compound, symmetry, system, theory, remark, result
Al2SnGeSb2Te8, Pm, on the lattice of Sc2SnGeSb2Te8, HSE, -, theoretical minimum direct band gap 0.507 eV
Pd5AuBi4, Immm, at 6 GPa, r²SCAN, -, mean density of states in a window of roughly ±0.2 eV centred on EF 0.414 states/eV per atom
Y2Ni4AlSi3, P-4m2, +0.8% (001) biaxial strain, vdW-DF-C09, -, theoretical Eg 0.0 eV
ordered ScTe0.5Se0.5, P1, -, r²SCAN, -, volume per atom 23 Å3/atom
L12 ZrIr3, -, at 2 GPa, WC, -, mean density of states in a window of roughly ±0.2 eV centred on EF 0.697 states/eV per atom; average band velocity magnitude at EF 5.150 10⁵ m/s
PtPdZnGa, P4mm, -, DFT-LDA, -, mean density of states in a window of roughly ±0.2 eV centred on EF 0.289 states/eV per atom; average band velocity magnitude at EF 8.036 10⁵ m/s
U2PdC2, I4/mmm, -, r²SCAN, -, magnetic moment per atom 0.7 μB per atom
Au4Ag2Cd3, C2/m, -1.6% (010) biaxial strain, r2SCAN+D3(BJ), -, mean density of states in a window of roughly ±0.2 eV centred on EF 0.283 states/eV per atom; strain energy per atom 4.634 meV per atom; mean in-plane stress σ∥ (positive = tensile) -2.527 GPa
sodium hydrogen selenide, C2/m, -, DFT-LDA, doubtful: it relaxed to a cell whose proportions differ from the given one's by over 8%, volume per atom 21 Å3/atom
TiPt2Al, P4/mmm, -1% (001) biaxial strain, HSE, -, volume per atom 14 Å3/atom
SrZrSe3, Pnma, -, GGA-PBEsol, -, formation energy -1.6 eV/atom
NiN4H6O4, C2/m, at 4 GPa, revPBE0, -, energy at which optical absorption first reaches 10 per micrometre 4.893 eV; R(589 nm) 9.078 %; real part of the complex refractive index at 589 nm 1.863; extinction coefficient at 589 nm 0.000; real part of the complex refractive index at 193 nm 2.000; extinction coefficient at 193 nm 0.996
V2WSi6, C222, -, r2SCAN+SOC, -, mean density of states in a window of roughly ±0.2 eV centred on EF 0.420 states/eV per atom
V5S2, I4/mmm, -, r2SCAN+D3(BJ), -, "crystal density 5.504 g/cm^3; average nearest-neighbor distance ⟨dNN⟩ 2.423 Å; lattice parameter a 3.045 Å; lattice parameter c 20.75 Å; ⟨dNN⟩ (S site, 5-fold coordination) 2.379 Å"
Au5Zn, P-62m, -, TM, -, formation energy -0.1 eV/atom
Au2PSe, R-3m, -, r²SCAN, -, theoretical Eg 0.0 eV
Hf2Se3, C2/m, on the lattice of Hf2S3, SevenNet-0 (machine-learned potential), -, K0 107 GPa
BaAu4Bi4, I4/m, on the lattice of CaAu4Bi4, GGA-PBEsol, doubtful, average nearest-neighbor distance ⟨dNN⟩ 2.850 Å
Ta3Co4Ge4, Immm, -, GGA-PBEsol, -, θD from elastic constants 407.6 K
Mg3MoN3, Cmcm, -0.8% (001) biaxial strain, GGA-PBEsol, -, mean density of states in a window of roughly ±0.4 eV centred on EF 0.125 states/eV per atom; strain energy per atom 1.514 meV per atom; mean in-plane stress σ∥ (positive = tensile) -2.574 GPa
Sr4CuAuBi2, P4/mmm, -, vdW-DF3-opt2, -, K0 38 GPa
ordered TiW0.5Mo0.5C2, C2/m, -, GGA-PBEsol, -, θD from elastic constants 772.2 K
Ga3Al2N4P, R3m, at 3 GPa, GGA-PBEsol, -, volume per atom 12 Å3/atom
Cs3NbSe2Te2, Fmm2, -, optB88-vdW, -, CBM effective mass 0.85 m_e
C9H6FNO3Te, P-1, -, r2SCAN+D3(BJ)-ATM, -, formation energy -0.2 eV/atom
Fe4Ir, I4/m, +2.4% biaxial strain in the (100) plane, GGA-PBEsol, -, mean density of states in a window of roughly ±0.2 eV centred on EF 0.925 states/eV per atom; degree of spin polarisation around EF 7.51 %; largest local spin magnetic moment μ_spin 2.498 μ_B; mean in-plane stress σ∥ (positive = tensile) 6.995 GPa
Mn2Au4Ag3, C2/m, -, r²SCAN, -, magnetic moment per atom 1.0 μB per atom
HfFe4Co, F-43m, -, optB88-vdW, doubtful: it includes the strain energy of another functional's geometry, formation energy -0.1 eV/atom
Mn2NiMoO6, R3, -, SOGGA11, -, magnetic moment per atom 0.8 μB per atom
4Hc-tantalum diselenide, P63mc, +0.5% (0001) biaxial strain, DFT-LDA, -, mean density of states in a window of roughly ±0.4 eV centred on EF 0.687 states/eV per atom
Ti5W3CN3, Imm2, at 2 GPa, SevenNet-l3i5 (machine-learned potential), -, volume per atom 12 Å3/atom
ordered InSe0.5S0.5, P-6m2, -, SevenNet-l3i5+D3(BJ) (machine-learned potential), -, volume per atom 28 Å3/atom